Calculated properties

When the (11-20) surface of NiZnInSb (P3m1) (4.2 Å film) is calculated with DFT-PBE, the average nearest-neighbour interatomic distance is 2.522 Å, the slab thickness between the outermost nuclei is 3.253 Å and the shortest interatomic contact is 2.487 Å.

When a free-standing 2D crystal of WSSe (R3m) (3 ML) is calculated with PBE+D3(BJ), the average nearest-neighbour interatomic distance is 2.454 Å, the thickness t measured between outermost atomic centres is 15.79 Å and the mean interlayer distance is 6.264 Å.

When a (100)-oriented film of AlSb (~14 Å thick, outermost Sb replaced by As) is calculated with DFT-PBE, the average nearest-neighbour interatomic distance is 2.709 Å, the thickness t measured between outermost atomic centres is 10.19 Å and the nearest-neighbour distance from a substitution site to the rest of the slab is 2.639 Å.

When a free-standing 2D crystal of CdI2 (R3m) (2 ML) is calculated with PBE+D3(BJ), the average nearest-neighbour interatomic distance is 3.003 Å, the thickness t measured between outermost atomic centres is 10.34 Å and the mean interlayer distance is 6.861 Å.

When the (11-20) surface of TaNb2N3 (P-6m2) (7.3 Å film) is calculated with DFT-PBEsol, the average nearest-neighbour interatomic distance is 2.127 Å, the slab thickness between the outermost nuclei is 5.688 Å and the shortest interatomic contact is 2.032 Å.

We ran DFT-PBE on a (11-20) slab of ordered Ga0.75Al0.25N (P3m1) (8.0 Å thick film) and found that its average nearest-neighbour interatomic distance is 1.892 Å, its slab thickness between the outermost nuclei is 6.493 Å and its shortest interatomic contact is 1.797 Å.

When a (11-20) slab of SrAgAs (P6_3/mmc) (8.9 Å thick film) is calculated with DFT (LDA), the average nearest-neighbour interatomic distance is 2.704 Å, the slab thickness between the outermost nuclei is 6.738 Å and the shortest interatomic contact is 2.484 Å.

We ran DFT-PBEsol on the (010) surface of TiMo3N2 (Imm2) (6.3 Å film) and found that its average nearest-neighbour interatomic distance is 2.031 Å, its slab thickness between the outermost nuclei is 4.500 Å and its shortest interatomic contact is 1.972 Å.